Calculated properties

Formula	Space group	System	Method	Minimum optical phonon frequency ω_min at the Γ point (imaginary modes negative) [cm^-1]
RuNi2Cu	P-6m2	+1% biaxial strain in the (11-20) plane	DFT (PBEsol)	92.77
Ti2HfBi	P4/mmm	on the lattice of Ti2TaBi	HSE12s	110.6